Computed values

[r2SCAN+rVV10] Hg2(S2)(SO4) [P2_1/m], (001) surface (remark: the crystal distorts in a learned potential): semi-local DFT ionization potential (IP) = 8.14 eV, CBM depth below vacuum (semi-local functional) = 5.90 eV
[DFT-r2SCAN] AgTcO3 [F-43m]: formation energy from the elements = -1.1 eV atom⁻¹
[DFT-r2SCAN] ThCoGe2 [Cmcm], (131) surface: r2SCAN molecular adsorption energy of H2 = -0.35 eV
[r2SCAN+rVV10] monoclinic thallium gallium selenide [C2/c]: density ρ = 6.47 g cm⁻³, E_hull (compound itself excluded from the hull) = -80 meV/atom, atomisation energy per atom = 3.37 eV atom⁻¹; vs experiment: density = 6.34 g/cm³ (single crystal, 293 K)
[DFT-r2SCAN] LaRh [P63/mmc]: magnetization M = 0.0 μB per atom
[DFT-r2SCAN] CuPF6 (cuprous hexafluorophosphate) [R-3]: magnetization M = 0.0 μB per atom
[DFT-HSE06] scheelite-type YVO4 [I41/a]: calculated VBM–CBM gap = 4.4 eV; vs experiment: YVO4 (I41/amd): band gap = 3.7 eV (phosphor host, Eu activated)
[r2SCAN+rVV10] CsZr12Ge12Sb8Te4 [Cmmm]: elongation ratio of the Wulff shape = 1, flatness of the Wulff polyhedron = 3.96, proportion of the equilibrium particle surface occupied by the dominant facet type = 65 %, area-weighted mean surface energy from the Wulff construction = 0.64 J/m², formation energy of a 5 nm nanoparticle = -0.627 eV atom⁻¹, sphericity Ψ of the equilibrium particle shape = 0.69
[r2SCAN+rVV10] BiIrSe [P213]: atomic volume = 21 A^3/atom
[G₀W₀@r2SCAN] Sc3RhS6 [R3]: calculated Eg,dir − Eg (G0W0, no excitonic effects) = 0.06 eV
[DFT-HSE06] Li3Al3SiTe4Se4 [P2]: calculated VBM–CBM gap = 3.1 eV
[DFT-r2SCAN] (01-15)-oriented LaMg2Ni9 surface [R-3m]: E_surf = 1.8 J/m²
[DD-r2SCANH with spin-orbit coupling] OsIrSiP7 [P2_1]: lowest direct band-to-band transition energy minus band gap in DD-r2SCANH = 0.06 eV
[HSE06+D3] γ-copper monoiodide: calculated VBM–CBM gap = 2.7 eV; vs experiment: band gap = 3.1 eV (approximate value)
[DFT-r2SCAN] (010)-oriented La3GaC surface [Pnma]: E_surf = 0.8 J/m²
[r2SCAN+rVV10] Li4Zn2InSbS8 [P222]: magnetization M = 0.0 μB per atom